Calculated properties

Pt2AgGa2 in P4/mbm / r2SCAN meta-GGA / mean Pt Bader volume 19.4 Å3 / mean Ag Bader volume 17.1 Å3 / mean Ga Bader volume 11.5 Å3
NaEuCr2O8 in I-4m2 / r2SCAN meta-GGA / mean Na Bader volume 8.0 Å3 / mean Eu Bader volume 14.7 Å3 / mean Cr Bader volume 7.0 Å3 / mean O Bader volume 15.9 Å3
Ba2PdSi in R3m / r2SCAN+rVV10 / mean Ba Bader volume 48.1 Å3 / mean Pd Bader volume 26.3 Å3 / mean Si Bader volume 26.4 Å3
Sc6AgTe2 in Pnma / r2SCAN meta-GGA / mean Sc Bader volume 16.9 Å3 / mean Ag Bader volume 36.6 Å3 / mean Te Bader volume 37.0 Å3
lead fluorosilicate (PbSiF6) in R-3m / r2SCAN meta-GGA / mean Pb Bader volume 19.4 Å3 / mean Si Bader volume 2.3 Å3 / mean F Bader volume 12.5 Å3
PrPtGa in Pnma / r2SCAN meta-GGA / mean Pr Bader volume 19.9 Å3 / mean Pt Bader volume 26.6 Å3 / mean Ga Bader volume 16.7 Å3
CeCoPa2O8 in P2/m / r2SCAN+U / mean Ce Bader volume 14.6 Å3 / mean Co Bader volume 10.2 Å3 / mean Pa Bader volume 14.9 Å3 / mean O Bader volume 12.2 Å3
Mg2Co3Sn in R-3m / r2SCAN meta-GGA / mean Mg Bader volume 6.1 Å3 / mean Co Bader volume 18.6 Å3 / mean Sn Bader volume 25.2 Å3
C18H10F4 in P-1 / r2SCAN+rVV10 / mean C Bader volume 10.1 Å3 / mean H Bader volume 6.2 Å3 / mean F Bader volume 15.6 Å3
Ca2CrTiO6 in P21/c / r2SCAN+U / mean Ca Bader volume 11.1 Å3 / mean Cr Bader volume 6.7 Å3 / mean Ti Bader volume 6.7 Å3 / mean O Bader volume 12.1 Å3
La6Ag5Sb in Immm / r2SCAN meta-GGA / mean La Bader volume 25.2 Å3 / mean Ag Bader volume 30.3 Å3 / mean Sb Bader volume 37.2 Å3
SrMgAu in P-62m / r2SCAN meta-GGA / mean Sr Bader volume 20.4 Å3 / mean Mg Bader volume 11.9 Å3 / mean Au Bader volume 47.1 Å3
Mg5InGa6 in Immm / r2SCAN meta-GGA / mean Mg Bader volume 6.8 Å3 / mean In Bader volume 25.4 Å3 / mean Ga Bader volume 28.1 Å3
Bi2O3(SeO4) in P1 / r2SCAN meta-GGA / mean Bi Bader volume 17.5 Å3 / mean Se Bader volume 8.2 Å3 / mean O Bader volume 14.6 Å3
CsKCdCl4 in P21/m / r2SCAN+rVV10 / mean Cs Bader volume 38.9 Å3 / mean K Bader volume 21.6 Å3 / mean Cd Bader volume 19.2 Å3 / mean Cl Bader volume 36.3 Å3
Sc3Co8Zn in R3m / r2SCAN meta-GGA / mean Sc Bader volume 10.5 Å3 / mean Co Bader volume 14.3 Å3 / mean Zn Bader volume 14.1 Å3